Calculated properties

Crystal, Space group, Theory, Remark, Formation energy per atom [eV per atom]
Ba5As2, #15, hybrid DFT (HSE06), doubtful: it includes the strain energy of another functional's geometry, -0.83
PbSn3Te2Se2, Cmmm, DFT (LDA), -, -0.33